Computed values

Compound, Space group, Case, Functional, Density of electronic states g(E) within roughly 0.2 eV on either side of the Fermi level [states/eV per atom]
C₂NbSi, P3m1, -, rSCAN, 0.331
Ni₃PdSi₄, Pm, cell parameters taken from PdNi₃Ge₄, PBE, 0.342
lanthanum hexaboride, Pm3̄m, -, LAK, 0.126
LuInAl2As4, P4/mmm, on the lattice of ScInAl2As4, PBE, 0.305